Calculated properties

Compound, Case, Theory, Remark, Transition level above valence band of Si (+1/0) [eV], Transition level below conduction band of Si (+1/0) [eV], Transition level above valence band of amorphous HfO2 (+1/0) [eV], Transition level below conduction band of amorphous HfO2 (+1/0) [eV]
interstitial H near the interface of HfO2 on Si(001), "0.8 Å into the amorphous HfO2 from interface 2, the lower (001) face of Si against HfO2, bonded to 1 O at charge +1, bonded to 2 Hf at charge -1", HSE06, one site in one model; one charge is only metastable; its rebonding leaves an atom further out short of a bond; this method missed its lab check, 2.12, -0.99, 4.96, 0.60